tetragonal TiNbC2(110) slab (P4/mmm, no. 123), 4.4 Å slab; DFT-PBEsol; surface energy: 1.9 J/m²
PdPtTe2 (P21/m), (010) surface, 8.0 Å film; rev-vdW-DF2; surface energy: 0.9 J/m²
orthorhombic GeSiO4(010) slab (Cmmm, no. 65), 12.4 Å slab; DFT-PBEsol (remark: doubtful: it includes the strain energy of another functional's geometry); surface energy: 1.1 J/m²
cuprite copper(I) oxide(111) slab, 4.9 Å slab; PET-OMAD-S (machine-learned potential); surface energy: 0.9 J/m²